Calculated properties

compound  case  theory  remark  result
a-InGaZnO4 obtained at a quenching rate of 3 K ps⁻¹  Zn atom (bonded to 4 O; 2.54 Å from the defect) at interstitial H (charge +1; as a hydroxyl; nearest metals Ga at 2.3 Å, Zn at 2.4 Å, Zn at 2.5 Å, Ga at 2.6 Å and Zn at 3.2 Å)  r²SCAN  such values missed their lab check; a learned potential made the glass  ⁶⁷Zn quadrupolar coupling constant C_Q 28.7 MHz; EFG asymmetry parameter η 0.56
amorphous indium zinc oxide with an atomic In:Zn ratio of 1:3  Zn atom (bonded to 4 O; 3.65 Å from the defect) at an O vacancy (charge +2; the missing O was bonded to 3 In and 1 Zn; nearest metals Zn at 1.7 Å, In at 2.6 Å, In at 2.7 Å, In at 2.8 Å and Zn at 3.2 Å)  LAK on r²SCAN geometries  such values missed their lab check; a learned potential made the glass; includes a lasting rearrangement of the glass; the sign means little, as η is near 1  ⁶⁷Zn quadrupolar coupling constant C_Q 15.6 MHz